Formula, Space group, System, Functional, Remark, Result, experimental value
rhombohedral boron nitride, -, "2D sheet, 4 monolayers", rev-vdW-DF2, doubtful, IP 5.62 eV, -
monoclinic AgAl, Pm, "Si_Al (site 2 of 4), 1 out of 16", DFT (PBEsol), -, substitutional energy 0.48 eV, -
rhombohedral Cs2NaGaCl6, R-3m, -, HSE06@PBE, -, computed E_gap 4.67 eV, -
orthorhombic TiVO4, Cmmm, -, DFT (PBEsol), -, N(E) within ~0.4 eV of EF 0.431 states/eV per atom; spin polarization near EF 86.38 %; maximum site-projected spin moment 0.734 μB, -
rhombohedral BiP (bismuth phosphide), R3m, "(11-20)-oriented surface, film thickness 10.2 Å", PBE+D3(BJ), -, CBM depth below vacuum 3.99 eV, -
tetragonal ZnSe (zinc selenide), P4_2/mnm, -, DFT (PBE), -, theoretical density 4.814 g/cm3; mean NN distance 2.462 angstrom; a-axis length 6.996 angstrom; unit-cell parameter c 4.069 angstrom; Se–neighbour distance averaged over the 4 closest atoms 2.490 angstrom, ZnSe (F-43m): density = 5.27 g/cm³ (Irtran 4)
RuRh2CoAl4, P4mm, "(110) surface, 6.2 Å film", DFT (PBEsol), -, E_surf 2.35 J/m², -
4H-silicon carbide, -, with -1.6% equibiaxial strain applied parallel to (0001), r2SCAN meta-GGA, -, computed width of the largest electronic gap close to EF 2.500 eV; computed energy gap between occupied and unoccupied states 2.500 eV, "unstrained SiC (4H, P63mc): band gap = 3.2 eV (indirect)"
cubic ordered Al0.25Ga0.75, Pm-3m, -, r2SCAN meta-GGA, -, N(E) within ~0.4 eV of EF 0.377 states/eV per atom, -
monoclinic ordered Bi2S0.5Se2.5, C2/m, -, r2SCAN+D4, -, mh* (harmonic average over directions) 0.149 m₀, -
trigonal ordered W0.5Mo0.5S1.5Te0.5, P3m1, "neutral Va_S (site 6 of 6), pure-element reservoirs, 48-atom supercell", LAK, doubtful: it includes the strain energy of another functional's geometry, formation energy 2.79 eV, -
WSSe, R3m, "sheet, 1 layer", optB86b-vdW, doubtful, CBM depth below vacuum 3.43 eV, -
monoclinic ordered Rb0.5Na0.5HO, Pm, "neutral Va_H (site 2 of 2), 48-site supercell", r2SCAN meta-GGA, -, net magnetic moment of the simulation cell (spin only) 1 μB; maximum site-projected spin moment 0.754 μB, -
trigonal TiSSe, P3m1, -, r2SCAN+D3(BJ), -, E_form -1.45 eV/atom, -
rock-salt CsCl, Fm-3m, "(001) surface, 10.6 Å film", r2SCAN meta-GGA, -, E_surf 0.11 J/m², -
trigonal NbWSe3Te, P3m1, "neutral Va_Nb, 24-site supercell", DFT-LDA, -, N(E) within ~0.4 eV of EF 0.354 states/eV per atom, -
trigonal ordered TaSe0.5S1.5, P3m1, -, SevenNet-l3i5 (machine-learned potential), doubtful: it includes the strain energy of another functional's geometry, excess enthalpy over a mechanical mixture of P-3m1 TaSe2 and P-3m1 TaS2 1.168 meV per atom, -
rock salt magnesium selenide, Fm-3m, -, DFT-LDA, -, computed E_gap 1.61 eV, "MgSe (zinc blende, F-43m): band gap = 4.05 eV (300 K)"
α-lithium aluminate(11-20) slab, -, film thickness 5.6 Å, DFT (PBEsol), -, IP 5.96 eV, -
B1 aluminum antimonide, -, -, DFT (PBEsol), -, a-axis length 5.700 angstrom; theoretical density 5.335 g/cm3; mean NN distance 2.850 angstrom; Al–neighbour distance averaged over the 6 closest atoms 2.850 angstrom, AlSb (F-43m): density = 4.28 g/cm³
In2Si2O7, C2/m, "neutral O vacancy (site 2 of 3), 33-atom cell", DFT (PBE), -, mean outward relaxation of the nearest neighbours around the defect -0.339 angstrom; maximum change in position of a host atom 0.340 angstrom, -
tetragonal Li2ClF(110) slab, P4/mmm, film thickness 11.9 Å, DFT (PBE), "doubtful: the cells may differ in a second way, such as a distortion that only some of them made, so their differences needn't come from the stated change", computed E_gap 6.26 eV, -
monoclinic Pb3Sn2S5(010) slab, C2/m, film thickness 8.4 Å, HSE06 hybrid DFT, -, IP 4.92 eV, -
orthorhombic Sc2ZrAs2Se2, Pmmm, biaxially strained by +4.5% in the (010) plane (tetragonal {001}), DFT (PBEsol), -, N(E) within ~0.4 eV of EF 0.415 states/eV per atom, -
hexagonal HfMoN2(11-20) slab, P-6m2, film thickness 4.4 Å, DFT (PBEsol), -, N(E) within ~0.2 eV of EF 0.677 states/eV per atom, -
orthorhombic Ag2Se (silver selenide), Cmcm, "(100)-oriented surface, film thickness 4.5 Å", MACE-MPA-0 (machine-learned potential), -, E_surf 0.23 J/m², -
monoclinic Au2P3, C2/m, -, SCAN, doubtful: it includes the strain energy of another functional's geometry, E_form -0.20 eV/atom, formation enthalpy = -97.5 kJ/mol (one of two discordant reported values)
InAl2P3, P3m1, -, DFT-LDA, -, N(E) within ~0.2 eV of EF 0.371 states/eV per atom, -
tetragonal LiBeP(100) slab, P4/nmm, film thickness 7.2 Å, HSE06@PBE, -, IP 4.71 eV, -
rhombohedral InScZnO4, R3m, "neutral Va_O (next to 3 In and 1 Zn), pure-element reservoirs, 28-atom supercell", PBE+rVV10L, doubtful: it includes the strain energy of another functional's geometry, formation energy 3.92 eV, -
YScInN3, P3m1, "(11-20) surface, 10.0 Å film", DFT (PBEsol), -, E_surf 2.09 J/m², -
tetragonal La4BiSb, I4mm, "Si_Sb, 1 out of 5", r2SCAN meta-GGA, -, substitutional energy 1.56 eV, -